{"compound": "Ta3AlB8", "space_group": "P6/mmm", "method": "r²SCAN", "V/N [Å³ per atom]": 9.0}
{"compound": "CuAlTeSe", "space_group": "Cc", "method": "r²SCAN", "V/N [Å³ per atom]": 24.4}